O impurity at the Σ9 (221)[1-10] symmetric tilt grain boundary in face-centered cubic Rh (solute at the Rh site with the most free volume, 1 atom per 0.87 nm²) was studied in r2SCAN (remark: this method missed its lab check; the solute relaxes over 1 Å off that site), where its segregation energy from an interstitial site in bulk Rh (negative if bound) equals -0.58 eV.